According to DFT-r2SCAN, La₂S₂Se (space group Immm) has an electron effective mass of 0.74 electron masses.

At the DFT-PBEsol level, Ga₄P₂AsSb (space group I-42m) shows a lowest optical phonon at the zone centre (negative if imaginary) of 76.35 cm⁻¹, a mean lattice thermal conductivity at 300 K of 24.43 W/(m K), a lattice thermal conductivity across the c axis at 300 K of 25.77 W/(m K), a lattice thermal conductivity along the c axis at 300 K of 21.74 W/(m K) and a mean lattice thermal conductivity at 300 K with a single isotope of each element of 24.99 W/(m K).